Computed values

When a freestanding (110)-oriented tetragonal Hf0.5Zr0.5O2 (P42/nmc) thin film with a thickness of 6 cation layers (3.6 x 3.6 x 5.2 Å reference cell for hkl, interleaved Hf and Zr planes, top and bottom surfaces each with 1 HCl adsorbed per 26 Å² cell) is calculated with r2SCAN+rVV10 (remark: not checked against measurements; it may have no barrier to the lower form; sensitive to the arrangement of H; only metastable; the k-mesh can miss a band edge), the electron affinity (from the bulk band edge, mean of both faces) is 2.96 eV.

We ran HSE06 on r2SCAN+rVV10 geometries on a vacuum-separated HfO2 (010) slab containing 6 cation layers and constructed from the monoclinic structure (space group P21/c) (2 O removed per 26 Å² of each surface, with 2 F added in place of each) (remark: not checked against measurements; the k-mesh can miss a band edge) and found that its electron affinity (from the bulk band edge, mean of both faces) is 4.28 eV.

When a freestanding (112)-oriented tetragonal ZrO2 (P42/nmc) thin film with a thickness of 8 cation layers (orientation given for a 3.6 × 3.6 × 5.2 Å bulk cell, each surface carrying 1 adsorbed HCl per 37 Å²) is calculated with r2SCAN+rVV10 (remark: not checked against measurements; it may have no barrier to the lower form; sensitive to the arrangement of H; only metastable; the k-mesh can miss a band edge), the electron affinity (from the bulk band edge, face with the higher vacuum level) is 4.28 eV and the electron affinity (from the bulk band edge, face with the lower vacuum level) is 4.04 eV.